crystal	symmetry	case	theory	average DOS within approximately ±0.4 eV of the Fermi level [states/eV per atom]
Ti$_8$C$_5$	R-3m, No. 166	Zr substituting for Ti (Zr$_{Ti}$) (4-fold site), 3.12% Zr-doped	HSE06	0.333
Au3Ag5In4	P3m1	-	WC	0.297